With WC, we obtain for a (11-20)-oriented surface of LiBa2CuP2 (space group P-6m2, #187) (8.6 Å slab) (remark: doubtful: it includes the strain energy of another functional's geometry) a surface energy per unit area of 0.84 J m⁻². Calculations on a (10-10)-oriented surface of Ir7Rh2 (space group P-31m, #162) (8.1 Å slab) with DFT (LDA) (remark: doubtful: it includes the strain energy of another functional's geometry) yield a surface energy per unit area of 3.31 J m⁻². With DFT-HSE06, we obtain for a (100)-oriented surface of LaPdGeN (space group P4/nmm, #129) (7.9 Å slab) (remark: doubtful: it includes the strain energy of another functional's geometry) a surface energy per unit area of 1.00 J m⁻². With PET-OMAD-S (machine-learned potential), we obtain for a (11-20)-oriented surface of CsSnSbBr6 (space group P312, #149) (11.2 Å slab) a surface energy per unit area of 0.08 J m⁻². With DFT-HSE06, we obtain for a (001)-oriented surface of Ba4PdAu (space group C2/c, #15) (6.4 Å slab) (remark: doubtful: it includes the strain energy of another functional's geometry) a surface energy per unit area of 0.30 J m⁻². Calculations on a (11-20)-oriented surface of ordered YTe0.5S0.5 (space group P6_3/mmc, #194) (4.0 Å slab) with r2SCAN+SOC (remark: doubtful: it includes the strain energy of another functional's geometry) yield a surface energy per unit area of 0.81 J m⁻². With DFT-PBEsol, we obtain for the (11-20) surface of Ba2PI (space group R-3m) (9.4 Å film) a surface energy per unit area of 0.54 J m⁻². With optB88-vdW, we obtain for a (100)-oriented surface of In4SnTe5 (space group I4/mmm, #139) (6.6 Å slab) (remark: doubtful: it includes the strain energy of another functional's geometry) a surface energy per unit area of 0.43 J m⁻². Calculations on the (001) surface of Y2Zr2N3 (space group C2/m) (16.6 Å film) with DFT-PBEsol yield a surface energy per unit area of 1.87 J m⁻². With DFT-PBEsol, we obtain for a (010)-oriented surface of CaBi2O4 (space group Fdd2, #43) (14.9 Å slab) a surface energy per unit area of 0.52 J m⁻². Calculations on a (100)-oriented surface of NaAg2Cl3 (space group I4/mmm, #139) (3.9 Å slab) with PET-OMAD-S+D3(BJ) (machine-learned potential) yield a surface energy per unit area of 0.52 J m⁻². With DFT-PBEsol, we obtain for a (100)-oriented surface of LaRuFeSi2 (space group I-4m2, #119) (6.2 Å slab) a surface energy per unit area of 2.09 J m⁻². Calculations on a (110)-oriented surface of lithium cyanide (LiCN) (space group Pnma, #62) (10.1 Å slab) with PBEsol+D3 (remark: doubtful: it includes the strain energy of another functional's geometry) yield a surface energy per unit area of 0.27 J m⁻². Calculations on a (10-10)-oriented surface of Fe3As (space group P6_3/mmc, #194) (4.3 Å slab) with PBEsol+SOC yield a surface energy per unit area of 1.15 J m⁻². With WC, we obtain for the (100) surface of AgIn2AsSe2 (space group I-4m2) (10.7 Å film) (remark: doubtful: it includes the strain energy of another functional's geometry) a surface energy per unit area of 0.44 J m⁻². With HISS, we obtain for a (110)-oriented surface of Ta3Nb4Rh (space group P4/mmm, #123) (4.6 Å slab) (remark: doubtful: it includes the strain energy of another functional's geometry) a surface energy per unit area of 2.56 J m⁻².